crystal & symmetry & system & functional & remark & ΔE$_{sub}$ [eV] \\
\hline
hexagonal Mn$_{3}$Ge & P6$_{3}$/mmc & tungsten at the germanium position, 1 out of 6 & hybrid DFT (HSE06) & doubtful: it includes the strain energy of another functional's geometry & 3.04 \\
monoclinic InAl$_{2}$BP$_{4}$ & Pm & silicon at the phosphorus position (site 4 of 4), 1 out of 16 & TM & doubtful: it includes the strain energy of another functional's geometry & 0.94 \\
monoclinic CaY$_{2}$Au$_{2}$CuIn$_{3}$ & Cm & platinum at the gold position, 1 out of 6 & SevenNet-l3i5 (machine-learned potential) & - & -0.71 \\
cubic Pt$_{7}$Cu intermetallic & Fm$\bar{3}$m & lithium at the copper position, 1 out of 4 & MACE-MPA-0 (machine-learned potential) & - & -1.35 \\
β-KP2SbSe6 & P21 & Ca substituting for K, 1 in 4 & DFT-PBEsol & - & -0.57 \\
HfSn2PtS8 & P3m1 & Se substituting for S (site 6 of 8), 1 in 24 & vdW-DF3-opt2 & - & 0.36 \\
keatite (silicon dioxide) & - & zinc at the silicon position (site 1 of 2), 1 out of 12 & hybrid DFT (HSE06) & - & 9.81 \\
hexagonal MgNiP (magnesium nickel phosphide) & P6$_{3}$/mmc & arsenic at the phosphorus position, 1 out of 8 & MACE-MPA-0 (machine-learned potential) & - & 0.51 \\
rhombohedral sodium hydrogen sulfide (NaHS) & R3m & antimony at the sulfur position, 1 out of 12 & PET-OMat-S (machine-learned potential) & - & 3.09 \\
rhombohedral silver indium diselenide (AgInSe$_{2}$) & R$\bar{3}$m & cadmium at the silver position, 1 out of 7 & PET-MAD-S 1.6 (machine-learned potential) & - & -0.78 \\
monoclinic CdSn$_{3}$O$_{4}$ (cadmium tin oxide) & P2$_{1}$/m & fluorine at the oxygen position (site 1 of 4), 1 out of 16 & rVV10 & - & -1.26 \\
tetragonal SnHg$_{3}$Se$_{4}$ (tin mercury selenide) & I$\bar{4}$2m & indium at the tin position, 1 out of 4 & r2SCAN+SOC & doubtful: it includes the strain energy of another functional's geometry & -0.82 \\
rhombohedral ordered Hg$_{0.25}$Zn$_{0.75}$Te & R3m & antimony at the tellurium position (site 4 of 4), 1 out of 16 & DFT-PBEsol & - & 1.26 \\
cubic SnPtGe (tin platinum germanide) & F$\bar{4}$3m & arsenic at the germanium position, 1 out of 8 & r2SCAN+SOC & doubtful: it includes the strain energy of another functional's geometry & 0.35 \\
Ge3Si11C2 & P1 & P substituting for C (next to 4 Si), 1 in 4 & DFT-PBEsol & doubtful: the cell isn't fully relaxed & -1.42 \\
orthorhombic NbMoCo$_{6}$ intermetallic & Pmm2 & iron at the molybdenum position, 1 out of 4 & DFT (r2SCAN) & - & 0.00 \\
tetragonal ScNbPd$_{6}$ intermetallic & P4/mmm & gold at the palladium position (next to 4 Nb and 8 Pd), 1 out of 24 & DFT (r2SCAN) & - & 0.82 \\
luzonite Cu$_{3}$AsS$_{4}$ & - & mercury at the copper position (site 1 of 2), 1 out of 15 & PBEsol+D3 & doubtful: it includes the strain energy of another functional's geometry & 0.78 \\
B1 cadmium(II) oxide & - & fluorine at the oxygen position, 1 out of 16 & MS-PBEl & doubtful: it includes the strain energy of another functional's geometry & -1.20 \\
monoclinic InGa$_{2}$Al$_{3}$Sb$_{6}$ (indium gallium aluminum antimonide) & Cm & mercury at the gallium position (site 2 of 2), 1 out of 6 & PBEsol+D3(BJ) & doubtful: it includes the strain energy of another functional's geometry & 0.78 \\
monoclinic Bi$_{2}$Se$_{3}$O$_{10}$ & C2/c & indium at the selenium position (4-fold site), 1 out of 6 & MS1 & doubtful: it includes the strain energy of another functional's geometry & 1.63 \\
orthorhombic HMnNiO$_{3}$ & Cmc2$_{1}$ & gold at the manganese position, 1 out of 4 & hybrid DFT (HSE06) & - & 5.06 \\
In4Au3SnBi & P3m1 & Pb substituting for In (site 2 of 4), 1 in 16 & OFR2 & doubtful: it includes the strain energy of another functional's geometry & 0.35 \\
trirutile zinc tantalate & - & hafnium at the tantalum position, 1 out of 8 & PET-OMAD-S (machine-learned potential) & - & 0.06 \\
cubic V$_{6}$RhGa intermetallic & Pm$\bar{3}$ & gold at the rhodium position, 1 out of 4 & hybrid DFT (HSE06) & - & 1.54 \\
rocksaline MgMoN$_{2}$ & - & zirconium at the molybdenum position, 1 out of 8 & WC & doubtful: it includes the strain energy of another functional's geometry & -0.22 \\
Pt2Zn3Ge2 & P63/mmc & In substituting for Zn (9-fold site), 1 in 18 & DFT (r2SCAN) & - & 0.88 \\
Ti3NbGe5Si3 & P2 & Cu substituting for Ge (next to 4 Ge, 1 Nb, 5 Si and 4 Ti), 1 in 15 & DFT-PBEsol & - & 0.98 \\
MnP-type palladium monosilicide & - & titanium at the palladium position, 1 out of 16 & TM & doubtful: it includes the strain energy of another functional's geometry & 0.44 \\
tetragonal SrPtAs (strontium platinum arsenide) & I4$_{1}$md & yttrium at the strontium position, 1 out of 10 & DFT (r2SCAN) & - & -0.54 \\
trigonal ordered In$_{0.5}$Al$_{0.5}$As$_{0.75}$Sb$_{0.25}$ & P3m1 & selenium at the antimony position, 1 out of 4 & hybrid DFT (HSE06) & doubtful & -0.05 \\
2H-NbS2 & P63/mmc & In substituting for Nb, 1 in 8 & MACE-MPA-0 (machine-learned potential) & doubtful: it includes the strain energy of another functional's geometry & 3.48 \\